Computed values

*SiI₂N(CH₃)₂ → *SiIN(CH₃)₂ + *I on Mo₃Si(110) (Si-terminated)
functional: optB88-vdW//rev-vdW-DF2
remark: not checked against measurements
energy change of the surface reaction, each species adsorbed on its own: -0.07 eV

H-terminated Si(001)-(2×1) except at the reaction site, reaction Si2H5* + H* → SiH2* + SiH4(g) (elimination from an adsorbed fragment; the group's SiH3 leaves with the other site's H) at neighbouring atoms of two dimers in one row (Ge-Si2H5 and Ge-H), 2.36 nm² cell
functional: RPBE//r2SCAN+rVV10
remark: not checked against measurements
reaction energy with products at infinite separation: 0.73 eV
reaction energy to the adsorbed products, before desorption: 0.92 eV
energy of desorption of the gaseous product: -0.20 eV

the reaction NbH3(Cp)* → NbH3* + (Cp)* on Si-terminated NbSi2(10-12)
functional: r2SCAN+rVV10//rev-vdW-DF2
remark: this method puts whole depositions too far uphill; the surface itself rearranges
energy change of the surface reaction, each species adsorbed on its own: 1.67 eV

Co(CO)₂* dissociation into Co(CO)* and CO* on the Co/Si-terminated CoSi₂(110) surface
functional: rev-vdW-DF2
remark: this method puts whole depositions too far uphill
energy change of the surface reaction, each species adsorbed on its own: -1.37 eV

CH₂NH* dissociation into CH₂* and NH* on the Al/Sc-terminated Al₃Sc(111) surface
functional: r2SCAN+rVV10//rev-vdW-DF2
remark: not checked against measurements
energy change of the surface reaction, each species adsorbed on its own: -1.21 eV

loss of one Cl atom from adsorbed SiHCl₃ to the Mo(110) surface, leaving SiHCl₂* and Cl*
functional: rev-vdW-DF2
remark: not checked against measurements
energy change of the surface reaction, each species adsorbed on its own: -2.84 eV

H loss from CH₃NH* to give CH₃N* and H* on the N-terminated (101̄1) facet of epsilon-TaN
functional: r2SCAN+rVV10//rev-vdW-DF2
remark: not checked against measurements
energy change of the surface reaction, each species adsorbed on its own: -0.75 eV

F-terminated Si(100)-(2×1), one F per dimer atom, etch step (*Si)2GeF2 → the surface without it + GeF2(g) (GeF2 leaving; once the site has reacted with 1 F2; Ge in place of the reacting Si atom), 1.18 nm² cell
functional: RPBE//r2SCAN+rVV10
remark: r2SCAN+rVV10 missed its lab check on desorption
ΔE_rxn (to separated products): 0.99 eV
ΔE_des of the gaseous product: -0.28 eV

surface dissociation step CH₂N* + * → HCN* + H* on Al/Ir-terminated IrAl(110)
functional: r2SCAN+rVV10//rev-vdW-DF2
remark: not checked against measurements
energy change of the surface reaction, each species adsorbed on its own: 0.17 eV

Langmuir–Hinshelwood step WO₂Cl₂* + AlH₃* → AlH₃Cl* + WO₂Cl* on W(110)
functional: rev-vdW-DF2
remark: this method puts whole depositions too far uphill; a pose with a barely broken bond is lower
energy change of the surface reaction, each species adsorbed on its own: -0.64 eV

elementary step SiFI* + * → SiF* + I* on tetragonal WSi₂(112) with Si termination
functional: r2SCAN+rVV10//rev-vdW-DF2
remark: not checked against measurements; the surface itself rearranges
energy change of the surface reaction, each species adsorbed on its own: -0.26 eV

the reaction CCHCHCHCHCO* → CHCHCHCHC* + CO* on Rh(111)
functional: r2SCAN+rVV10//rev-vdW-DF2
remark: not checked against measurements; the slab's lower magnetic state isn't used
energy change of the surface reaction, each species adsorbed on its own: -0.71 eV